According to HSE06, Cu substituting for Si in zircon-type HfSiO$_{4}$ has a nearest-neighbour Cu–O distance, charge state +1 of 1.73 Å, a distance of the Cu atom from the lattice site, charge +1 of 0.20 Å, a nearest-neighbour Cu–O distance, charge state 0 of 1.76 Å, a distance of the Cu atom from the lattice site, charge 0 of 0.00 Å, a nearest-neighbour Cu–O distance, charge state -1 of 1.79 Å and a distance of the Cu atom from the lattice site, charge -1 of 0.00 Å.